At the r2SCAN meta-GGA level, Zr3TaSi2 (010) [Fmm2] shows a surface energy per unit area of 2.51 J/m².

According to r2SCAN+rVV10, AgAlSnSe4 (101) [I-4] has a surface energy per unit area of 0.56 J/m².

According to r2SCAN meta-GGA, chalcopyrite MgSnAs2 (110) [I-42d] has a surface energy per unit area of 0.66 J/m².

According to r2SCAN meta-GGA, GaAlAsP (11-20) [R3m] has a surface energy per unit area of 0.85 J/m².